Computed values

| Compound | Space group | Case | Method | Remark | Work function [eV] |
|---|---|---|---|---|---|
| CuOsZr2 | P4/mmm, #123 | (1 1 0) facet, 6.9 Å slab | PBE | - | 4.0 |
| Si2C | C2221 | (010) surface, 7.3 Å film | r²SCAN | doubtful: the cells may differ in a second way, such as a distortion that only some of them made, so their differences needn't come from the stated change | 4.6 |
| nickel(II) sulfide | Fm-3m, #225 | (0 0 1) facet, 18.6 Å slab | PBE | - | 5.0 |
| TiTaAlC | P-3m1 | (11-20) surface, 4.6 Å film | r²SCAN | - | 3.8 |
| CrHfN3Ti | Imm2, #44 | (0 1 0) facet, 6.5 Å slab | vdW-DF-cx | - | 3.2 |
| Mo5Ti | P2/m, #10 | (1 0 0) facet, 10.9 Å slab | PBEsol | - | 3.9 |
| Se4TiZr | P2/m, #10 | 2D slab, N = 3 layers | LDA | - | 5.7 |
| carbon | - | B substitutional in a sheet, B doping level: 3.12% | PBE | - | 5.1 |